r2SCAN+rVV10 predicts that a 3-atom Al cluster on α-cristobalite SiO2(101) with 4.9 single silanols per nm² (lowest heaped or upright form) has a shortest Al-Al distance within the cluster of 2.42 Å, a shortest distance to a surface O atom of 1.94 Å, a net Hirshfeld spin moment on the cluster of 0.8 μB and an adhesion energy against the free cluster frozen in this shape (positive if bound) of 1.10 eV.
GGA-PBEsol gives a 5-atom aluminum cluster adsorbed on θ-TaN(0001) whose next N sites are all filled by NH (lowest flat-lying form) (remark: an idealized termination; the flat form isn't level) a shortest Al-Al distance within the cluster of 2.69 Å, a shortest distance to a surface N atom of 1.95 Å, a net Bader charge on the cluster of 5.07 e, a net Hirshfeld spin moment on the cluster of 0.2 μB and an adhesion energy against the free cluster frozen in this shape (positive if bound) of 7.50 eV.
r2SCAN+rVV10 predicts that Al2 cluster adsorbed on clean TiN(100) (lowest flat-lying form) has a shortest Al-Al distance within the cluster of 2.77 Å, a shortest distance to a surface N atom of 1.94 Å, a net Bader charge on the cluster of 0.66 e, a net Hirshfeld spin moment on the cluster of 0.0 μB and an adhesion energy against the free cluster frozen in this shape (positive if bound) of 4.87 eV.